Task: estimate the HSE06 hybrid DFT result for tetragonal-phase HfO₂ (P42/nmc) with substitutional carbon on 3.12% of the anion sublattice and 3.12% of oxygen sites left empty as compensating vacancies (σ = 0, Hf₃₂C₂O₆₀ supercell) (remark: not checked against measurements; the tetragonal cell is distorted, and is tetragonal only on average).
Answer: shortest pseudocubic lattice parameter 5.078 Å, intermediate pseudocubic lattice parameter 5.093 Å and longest pseudocubic lattice parameter 5.155 Å

Q: What does ωB97X-D3(BJ) give for gaseous V(HCOO)Cl3?
A: The electric dipole moment is 2.78 D.